When pyrrole adsorbed on amorphous SiO2 with 4.1 OH per nm² (intact molecule, surface coverage 0.69 nm^-2) is calculated with RPBE-D3//r2SCAN+rVV10 (remark: the same calculation in r2SCAN+rVV10 missed its lab check; one small patch, and a learned potential made the glass; the surface is metastable, as it has a lower form), the adsorption energy, defined as E(adsorbate/surface) − E(surface) − E(free adsorbate) is -0.80 eV.
We ran harmonic transition-state theory on RPBE//rev-vdW-DF2 on CH₃CNC(CH₂)CH₂(a) → CH₂C(CH₂)NCCH₂(a) + H(a) on the Al-terminated (001) face of θ-CuAl₂ (remark: the surface itself rearranges) and found that its log10 of the forward rate coefficient in s⁻¹ at 200 °C is 3.4, its log10 of the forward rate coefficient in s⁻¹ at 300 °C is 5.1, its log10 of the forward rate coefficient in s⁻¹ at 400 °C is 6.3 and its log10 of the site-normalized backward rate constant in s⁻¹ at unit coverages, 300 °C is 5.8.
When the reaction AlClF* → AlCl* + F* on Al-terminated RuAl(100) is calculated with optB88-vdW//rev-vdW-DF2 (remark: the same calculation in rev-vdW-DF2 missed its lab check), the E_a from the adsorbed reactant is 0.59 eV.
We ran DFT-r2SCAN on tetragonal YAu₂Si₂ (I4/mmm) (remark: not checked against measurements) and found that its open-sheet share of the Fermi surface area is 100 %.
When the appearance of Br⁺ from gaseous AsOBr₃ under electron impact (co-products: AsOBr₂ + 2 e⁻) is calculated with CCSD(T)//ωB97X-D3(BJ) (remark: not checked against measurements), the 0 K thermochemical threshold energy is 13.93 eV.
When aqueous [Al(C3H2O4)(OH)(H2O)3] (octahedral, singlet, ligand bound by 2 carboxyl O; ligand, in any protonation state: malonate) is calculated with B3LYP-D4/C-PCM with no outer waters, the O-H bond distance (most positive H) is 0.972 Å, the zero-point energy (ZPE) is 378.9 kJ/mol and the coordination number of the Al center is 6.
We ran ωB97M-V/SMD//B3LYP-D4 with no outer waters on the aqueous conversion of [Ca(HO2)(OH)(H2O)5] (distorted pentagonal bipyramidal, singlet, ligand bound by 1 OH, protonated at coordinated O) to [Ca(HO2)(OH)(H2O)4] (pentagonal bipyramidal, singlet, ligand bound by 1 O and 1 OH, protonated at coordinated O) (balanced by liquid water; ligand, in any protonation state: peroxide) (remark: not checked against measurements) and found that its standard Gibbs energy change at 25 °C is -0.7 kJ/mol.
We ran r2SCAN on HSE06 geometries on La on Zr's site in monoclinic ZrO2 (P21/c) (charge +1, spin 1, about C1 symmetry, nucleus: O with 1 O at 2.11 Å and 4 Zr at 2.22 to 2.45 Å, 2.11 Å from the atom with the most spin) (remark: a lower, rearranged state exists; in a test radical the isotropic part was over 25% off the all-electron value) and found that its ¹⁷O isotropic hyperfine coupling constant is -45.2 MHz and its axial component of the ¹⁷O hyperfine tensor, (A∥ − A_iso)/2 is -34.2 MHz.